First-principles data

Formula	Symmetry	Method	Remark	Result
film of YbPd(111) on rhombohedral alumina(0001)	-	r²SCAN+rVV10 with HSE06 band edges	this method failed a lab check: a barrier's change between two metals on one substrate	Schottky barrier Φn 3.76 eV; Schottky barrier Φp 4.44 eV
copper monotelluride (001)/lead fluorobromide (001) interface	-	r²SCAN+rVV10	this method failed a lab check: work of separation	work of separation (WoS) 0.279 J m-2
magnesium antimonide (0001)/yttrium oxyfluoride (0001) interface	-	r²SCAN+rVV10	-	work of separation (WoS) 0.474 J m-2; shortest distance across the interface 2.10 Å; dipole potential step across the interface 1.04 eV
bismuth(0001) in contact with SrO-terminated strontium titanate (001)	-	r²SCAN+rVV10	-	separation between the metal and substrate slabs 3.45 Å
copper(100)/barium magnesium tungstate (100) interface	-	r²SCAN+rVV10	this method failed a lab check: work of separation	work of separation (WoS) 1.18 J m-2
AuAl2 on AlGaAs2(001)	-	r²SCAN	-	interface energy E_int 0.974 J m-2
silica(110) [I4̄2d]/calcium sulfide (100) interface	-	r²SCAN+rVV10	-	work of separation (WoS) 0.522 J m-2; shortest distance across the interface 2.10 Å; dipole potential step across the interface 2.36 eV
cubic zinc sulfide (110)/Bi₂OS₂(001) interface	-	r²SCAN+rVV10	-	work of separation (WoS) 0.300 J m-2; shortest distance across the interface 2.53 Å; dipole potential step across the interface 0.436 eV
magnesium chloride (0001) grown on boron subphosphide (101̄1), lattice match 3	-	r²SCAN+rVV10 with HSE06 band edges	-	VBO (MgCl₂ relative to B₆P) -1.73 eV; CBO (MgCl₂ relative to B₆P) 2.07 eV
silver(111)/cesium hexachlorostannate (111) interface	-	r²SCAN+rVV10	-	shortest distance across the interface 3.00 Å; dipole potential step across the interface 0.546 eV
lanthanum nitride (100) grown on CZTS(001), lattice match 2	-	r²SCAN+rVV10 with HSE06 band edges	-	VBO (LaN relative to Cu₂ZnSnS₄) -0.0224 eV; CBO (LaN relative to Cu₂ZnSnS₄) -0.710 eV
CaGeN₂(001) grown on potassium fluoride (100)	-	r²SCAN+rVV10 with HSE06 band edges	-	VBO (CaGeN₂ relative to KF) 3.95 eV; CBO (CaGeN₂ relative to KF) -0.439 eV
Sr₂Sn(100) grown on zinc thiogallate (100)	-	r²SCAN+rVV10 with HSE06 band edges	-	VBO (Sr₂Sn relative to ZnGa₂S₄) 2.83 eV; CBO (Sr₂Sn relative to ZnGa₂S₄) -0.216 eV
boron arsenide (100)/lead bromide (100) interface	-	r²SCAN+rVV10	-	work of separation (WoS) 1.03 J m-2; shortest distance across the interface 2.06 Å; dipole potential step across the interface -0.383 eV
P63/mmc Ho(10-10) on Pm-3m Rb3AuO(100)	-	r²SCAN+rVV10	-	shortest distance across the interface 2.08 Å; dipole potential step across the interface 1.85 eV
rubidium fluoride (100)/AlInN₂(100) [wurtzite (11-20)] interface	-	r²SCAN+rVV10	-	work of separation (WoS) 1.09 J m-2; shortest distance across the interface 1.90 Å; dipole potential step across the interface -5.84 eV
HgCdO₂(111̄) grown on trigonal silica(011̄1)	-	r²SCAN+rVV10 with HSE06 band edges	-	VBO (HgCdO₂ relative to SiO₂) 2.17 eV; CBO (HgCdO₂ relative to SiO₂) -3.84 eV
monolayer MgAl₂Se₄ stacked on monolayer zirconium triselenide	-	r²SCAN+rVV10	-	interlayer binding energy per unit area 13.6 meV Å⁻²; separation between the two sheets 3.54 Å; interlayer dipole step -0.0232 eV
Ti₂InN(101̄0)/barium sulfide (100) interface	-	r²SCAN+rVV10	this method failed a lab check: work of separation	work of separation (WoS) 0.432 J m-2
hafnium nitride (100)/rhombohedral barium titanate (112̄0) interface	-	r²SCAN+rVV10	this method failed a lab check: work of separation	work of separation (WoS) 1.88 J m-2
film of Ir₂Si(010) on cubic germanium telluride (110)	-	r²SCAN+rVV10 with HSE06 band edges	this method failed a lab check: a barrier's change between two metals on one substrate	Schottky barrier Φn 0.568 eV; Schottky barrier Φp -0.286 eV
MgSe/Cd0.8125Mg0.1875Se on GaSb(001)	-	HSE06 with spin–orbit coupling	-	CBO (Cd₀.₈₁₂₅Mg₀.₁₈₇₅Se relative to MgSe) -1.06 eV; VBO (MgSe relative to Cd₀.₈₁₂₅Mg₀.₁₈₇₅Se) -0.579 eV; calculated band gap of MgSe 3.36 eV; calculated band gap of Cd₀.₈₁₂₅Mg₀.₁₈₇₅Se 1.72 eV
copper(111) in contact with ditungsten carbide (111)	-	r²SCAN+rVV10	-	interfacial cleavage energy 3.11 J m-2; work of adhesion Wad (at most 2γ_metal) 3.11 J m-2; contact angle 47.2 deg; separation between the metal and substrate slabs 1.63 Å
film of PtCoO₂(011̄2) on tetragonal germanium dioxide (110)	-	r²SCAN+rVV10 with HSE06 band edges	this method failed a lab check: a barrier's change between two metals on one substrate	Schottky barrier Φn 0.0783 eV; Schottky barrier Φp 3.67 eV
P42/mnm TaO2(100) on Fm-3m SrCl2(111)	-	r²SCAN+rVV10	this method failed a lab check: work of separation	work of separation (WoS) 0.710 J m-2
Fe₃Al₂Si₄(010)/gold(110) interface	-	r²SCAN+rVV10	-	work of separation (WoS) 3.14 J m-2; shortest distance across the interface 2.50 Å; contact potential difference Φ(Fe₃Al₂Si₄) − Φ(Au) -0.917 eV
1L gallium telluride on a palladium(100) electrode	-	r²SCAN+rVV10 with HSE06 band edges	this method failed a lab check: a barrier's change between two contacts, against spectra	Schottky barrier Φn 0.974 eV; Schottky barrier Φp 1.15 eV
lead selenide (110)/RbDyS₂(101̄4) interface	-	r²SCAN+rVV10	-	work of separation (WoS) 0.474 J m-2; shortest distance across the interface 2.92 Å; dipole potential step across the interface 0.691 eV
TiMnFe₄	F4̄3m	r²SCAN	-	E_form -0.12 eV/atom
silver aluminum selenide (101) grown on tin selenide (010) [Cmcm]	-	r²SCAN+rVV10 with HSE06 band edges	-	VBO (AgAlSe₂ relative to SnSe) -0.644 eV; CBO (AgAlSe₂ relative to SnSe) 1.18 eV
monolayer Sb2Te3 on 1T-TaSe2	-	r²SCAN+rVV10 with HSE06 band edges	this method failed a lab check: a barrier's change between two contacts, against spectra	Schottky barrier Φn 0.417 eV; Schottky barrier Φp 0.317 eV
In(101) on HfO2(101) (tetragonal zirconia structure)	-	r²SCAN+rVV10	-	separation between the metal and substrate slabs 2.48 Å